First-principles data

1. Ba5Sb4(100) (space group Cmce), terminated by Sb over 2 Ba, from the bulk band edges: r2SCAN+rVV10 ionization potential 4.31 eV
2. SrCu2O4(110) (space group I41/a), terminated by a half-occupied layer of Sr over O, from the bulk band edges: DFT (r2SCAN) ionization potential 5.49 eV
3. CaLa2Se4 (space group I-42d), (100) surface, ending in half a plane of Se over La, 2 Se and 2 La, from the bulk band edges: r2SCAN+rVV10 ionization potential 5.02 eV
4. KSn2Br5 (space group I4/mcm), (101) surface, ending in half a plane of Br over Br and Sn, from the bulk band edges: hybrid DFT (HSE06) ionization potential 6.66 eV
5. LuRu3O9(001) (space group P21/m), terminated by 2 O over 2 O and Ru2O, from the bulk band edges: DFT (r2SCAN) ionization potential 7.01 eV
6. BaSe3 (barium triselenide) (space group P-421m), (100)-oriented surface, terminated by Se over BaSe, from the bulk band edges: hybrid DFT (HSE06) ionization potential 5.99 eV
7. ordered Sr0.75Ca0.25O(221) (space group Cmmm), terminated by Sr2O2 over SrCaO2, from the bulk band edges: DFT (r2SCAN) ionization potential 3.93 eV
8. Hf2Pd2InBi(101) (space group I-42d), terminated by Pd over HfBi, Pd and HfIn, from the bulk band edges: DFT (r2SCAN) ionization potential 4.08 eV